First-principles data

hexagonal La2O3 in P-3m1, Y on La's site next to interstitial O, charge 0, on the O site with 6 La at 2.73 Å | r²SCAN (remark: such values missed their lab check) | initial-state O 1s BE shift vs. pristine bulk (one atom, 1.2 Å from defect center) 2.35 eV | initial-state O 1s BE shift vs. pristine bulk (one atom, 2.1 Å from defect center) -0.06 eV | initial-state O 1s core-level binding-energy shift relative to the perfect crystal (single atom 2.4 Å from the defect center, lower value of the 2 inequivalent sites at that distance) -0.03 eV | O 1s BE shift vs. defect-free bulk in the initial-state approximation (single atom 2.4 Å from the defect centre, higher-valued of 2 environments at this distance) 2.42 eV | initial-state O 1s BE shift vs. pristine bulk (one atom, 2.7 Å from defect center) -0.02 eV | initial-state O 1s BE shift vs. pristine bulk (one atom, 3.1 Å from defect center) 0.03 eV